| Formula | Space group | Case | Method | Remark | Result |
|---|---|---|---|---|---|
| LiNi3O6 | C2/m | - | r2SCAN+U | the magnetic order is undecided | largest atomic magnetic moment 0.93 μ_B; magnetisation μ_0M 0.12 T; energy advantage of parallel spin alignment over the best alternative arrangement 0.0 meV per magnetic atom |
| Ca₂Hf₅O₁₂ | P1 | spin polarization neglected | DFT-PBE | - | formation energy per atom -3.38 eV atom⁻¹ |
| Tl3SeF | P21/m | - | DFT-HSE06 | - | calculated band gap E_g 1.01 eV |
| SrCaSi | Pnma | - | diffusion Monte Carlo on cohesion (with LDA's fixed nodes, against r2SCAN) | - | cohesive energy correction ΔE_coh from diffusion quantum Monte Carlo -0.17 eV atom⁻¹ |
| OsO₂F | C222₁ | - | DFT-r2SCAN | - | calculated band gap E_g 0.00 eV |
| AgBr₂ | I4̄ | - | r2SCAN+rVV10 | - | formation energy per atom -0.21 eV atom⁻¹ |
| spinel zinc cobaltite | - | - | DFT-r2SCAN | - | density ρ 6.27 g/cm3; energy above the lowest-energy combination of other phases -73 meV atom⁻¹; cohesive energy (E_coh) 4.68 eV atom⁻¹ |
| Mg₇Ag | Fm3̄m | - | DFT-r2SCAN | - | net spin moment 0.00 μ_B/atom |
| ArNi₂O₄ | R3̄m | - | r2SCAN+rVV10 | - | net spin moment 0.00 μ_B/atom |
| Ba₂GaGeN | P2₁/m | - | DFT-PBE | - | density ρ 5.22 g/cm3; energy above the lowest-energy combination of other phases -36 meV atom⁻¹; cohesive energy (E_coh) 3.69 eV atom⁻¹; total density of states (TDOS) at E_F 0.04 per eV per atom |
| SbB₂O₄F | P3₁ | - | r2SCANh | - | formation energy per atom -2.32 eV atom⁻¹ |
| SrLaRu2O6 | I4/mmm | - | DFT-r2SCAN | - | formation energy per atom -2.21 eV atom⁻¹ |
| AgPtF6 | P-1 | - | DFT-r2SCAN | - | largest atomic magnetic moment 0.49 μ_B; magnetisation μ_0M 0.11 T; energy advantage of parallel spin alignment over the best alternative arrangement 3 meV per magnetic atom |
| Rb₂Hg(SeO₃)₂ | R3̄m | - | DFT-r2SCAN | - | shear elastic modulus 14 GPa; elastic modulus 39 GPa |
| Ca₂MnMoO₆ | R3 | - | DFT-r2SCAN | - | formation energy per atom -2.66 eV atom⁻¹ |
| Lu7U2N10 | R-3m | - | DFT-r2SCAN | - | density ρ 11.84 g/cm3; energy above the lowest-energy combination of other phases 91 meV atom⁻¹; cohesive energy (E_coh) 6.56 eV atom⁻¹; total density of states (TDOS) at E_F 0.25 per eV per atom |